Computed values

crystal  space group  functional  remark  result
ordered BeGe0.5Si0.5P2  I-4, tetragonal  SG4  -  harmonic mean of the directional hole effective masses 0.267 m0
Cd3HgMg2S3Te3  P31m, trigonal  HSE  -  harmonic mean of the directional hole effective masses 0.372 m0; ΔE_mix vs. P3m1 MgCdSTe and P3m1 HgCdSTe -0.349 meV atom⁻¹
BiTaK2O6  Fm-3m, cubic  MS1  doubtful  harmonic mean of the directional hole effective masses 1.499 m0
GaBa2SbO6  Fm-3m, cubic  GGA-PBEsol  doubtful  harmonic mean of the directional hole effective masses 0.969 m0
Rb2AuAs  Cmcm  r²SCAN  -  harmonic mean of the directional hole effective masses 1.465 m0
Bi2MgF12  P-1, triclinic  rVV10  doubtful  harmonic mean of the directional hole effective masses 4.511 m0
TiHf2Ba3O9  P-3m1, trigonal  GGA-PBEsol  doubtful  harmonic mean of the directional hole effective masses 1.216 m0
Au2Ga2SSe3  C2  optPBE-vdW  doubtful: this method may have relaxed the cell to another structure than the given one  harmonic mean of the directional hole effective masses 0.576 m0
ordered Sr0.5Ca0.5SnO3  Amm2, orthorhombic  GGA-PBEsol  doubtful  harmonic mean of the directional hole effective masses 1.100 m0
SnCuYS3  P2_1/m, monoclinic  mTASK  -  harmonic mean of the directional hole effective masses 0.673 m0
MnZnS2  P-4m2  r2SCAN+rVV10  -  harmonic mean of the directional hole effective masses 1.643 m0; maximum phonon frequency at Γ (simulation cell) 311.2 cm⁻¹; highest spin moment of any atom 4.186 Bohr magnetons
CdLaMg2P3  P6_3/mmc, hexagonal  optB86b-vdW  -  harmonic mean of the directional hole effective masses 0.216 m0